HSE06 on r²SCAN geometries run on amorphous In-Ga-Zn-O (In:Ga:Zn = 1:4:1), Ga atom (bonded to 5 O at 1.86 to 2.03 Å), defect-free quenched configuration #3 (remark: such values missed their lab check; a learned potential made the glass; the sign means little, as η is near 1) finished: quadrupole coupling C_Q of ⁷¹Ga = -9.5 MHz
HSE06 run on alpha-quartz SiO2 (space group P3221), Tc on Si's site, charge +1, spin 1, about C2 symmetry, nucleus: O with 1 Si at 1.66 Å and 1 Tc at 1.80 Å, 1.8 Å from the atom with the most spin, mean of 2 alike finished: isotropic ¹⁷O hyperfine coupling a = -6.27 MHz, axial ¹⁷O hyperfine coupling b (A∥ = a + 2b) = 6.32 MHz, quadrupole coupling eQVzz/h of ¹⁷O = -5.12 MHz, field-gradient asymmetry η = 0.38, net spin on the atom (in its Voronoi cell) = 0.133 electrons, net s spin on the atom (in its PAW sphere) = 0.002 electrons
TASK run on an N dangling bond (backed by two Si) with O in place of the N near the interface of Si3N4 on the polar faces of Al0.25Ga0.75N, 1.8 Å into the amorphous Si3N4 from interface 2, the N face, (000-1), of Al0.25Ga0.75N against Si3N4 (remark: one site in one model; shallow levels aren't counted; the defect moves or rebonds away from this site) finished: stable charge with the Fermi level at the VBM of Al0.25Ga0.75N = 0.00 e, stable charge with the Fermi level at the CBM of Al0.25Ga0.75N = -2 e
PBEsol molecular dynamics run on GaN(0001) with an Cl to top-Ga ratio of 3:4, one impact of a neutral 50 eV Ar atom, along the normal, straight-in line passing 1.42 Å from Cl (z = +1.8 Å) and 0.16 Å from Ga (z = −0.1 Å), z from the top, slab at 0 K (remark: not checked against measurements; one trajectory, not a mean) finished: kinetic energy of the reflected Ar = 6.41 eV, share of its energy that the reflected Ar keeps = 12.8 %